formula & case & functional & remark & log10 of the relative uptake rate on W(110) versus Si3N4 at 250 °C & log10 of the relative uptake rate on W(110) versus Si3N4 at 400 °C \\
\hline
bare W(110) versus amorphous Si3N4 with 4.3 NH2 and 4.3 NH per nm² & initial uptake of MoCl5 after the inhibitor pyrrole (100 Pa; a layer with a one-molecule gap in each cell wherever it stays), precursor supplied at 10 Pa & transition-state theory on optB88-vdW//r²SCAN+rVV10 (no better than guessing on published processes) & r2SCAN+rVV10 missed its lab check on sticking probabilities; first steps on ideal surfaces, not a film's selectivity; one patch of a glass that a learned potential made; the slab has a lower form; this approach missed its lab check on selectivity; uptake on Si3N4 is rough; uptake on W(110) is rough & 0.0 & 0.0 \\